Calculated properties

[HSE06 + one-dimensional multiphonon theory] β-Ga2O3 [C2/m], K on Ga's site, on the Ga site with 6 O neighbours at a mean 2.00 Å, net spin 1 μB at charge -1 and 0 μB at charge -2 (remark: one charge is never the lowest (negative U); the carrier changes its orbital on the way; such values missed their lab check badly, and real capture can be far faster): electron capture cross section by direct multiphonon emission at 300 K for the defect in charge state -1 = 1.1e-21 cm², electron capture cross section by direct multiphonon emission at 150 K for the defect in charge state -1 = 4.4e-23 cm², electron capture cross section by direct multiphonon emission at 450 K for the defect in charge state -1 = 9.9e-21 cm², electron capture coefficient C_n at 300 K by direct multiphonon capture, initial charge state -1 = 2.5e-14 cm³/s, thermal activation energy of σ_n near 300 K, electron capture at q = -1 = 0.14 eV